Calculated properties

With DFT-r2SCAN, we obtain for the (11-20) surface of Fe2Co2Al (R-3m) a work function of 4.85 eV.

Calculations on spinel CdCr2S4 (Fd-3m) with PBEsol+DMFT at 600 K with a fixed double counting, paramagnetic yield a DMFT bandgap Eg in the PM phase of 1.4 eV, a largest DMFT instantaneous on-site magnetic moment (z component) of 3.36 μB and a DMFT persistent local moment of 3.15 μB. In experiments on it, the optical gap is 1.6 eV (spinel, 298 K).

With r²SCAN+rVV10, we obtain for NaInSe2 (No. 166) a net magnetization of 0.00 Bohr magnetons per atom.

Calculations on ScMg2Zn (No. 216) with DFT-r2SCAN yield a V/N of 19.5 Å³ per atom.

Calculations on ilmenite-type KSbO3 with DFT-r2SCAN yield a shear modulus of 37 GPa and an E of 95 GPa.

Calculations on CdBeSi2N4 (No. 82) with DFT-HSE06 yield a theoretical direct band gap of 4.93 eV.

Calculations on HoMn2Al2C (No. 123) with DFT-r2SCAN (remark: 4f levels left out) yield a theoretical band gap of 0.00 eV.

With DFT-r2SCAN, we obtain for TlNbSe2 (No. 187) a bulk elastic modulus of 60 GPa.

With DFT-r2SCAN, we obtain for Hf6Co8Be15 (No. 160) a bulk elastic modulus of 147 GPa.

With DFT-r2SCAN, we obtain for CuNi2O4 (Fd-3m) a maximum local magnetic moment of 0.82 μB, a magnetic polarization J of 0.17 T and an unsigned degree of spin polarisation at EF of 100 %.

With DFT-HSE06, we obtain for ScVO3 (No. 73) (remark: the magnetic order is undecided) a net magnetization of 0.40 Bohr magnetons per atom.

Calculations on cubic GaN with r²SCAN+rVV10 yield a formation energy per atom of -0.71 eV/atom. Experiment gives GaN (P63mc) a formation enthalpy of -37.7 kcal/mol (standard heat of formation extracted from N2 equilibrium pressure curve, equilibrium N2 pressure).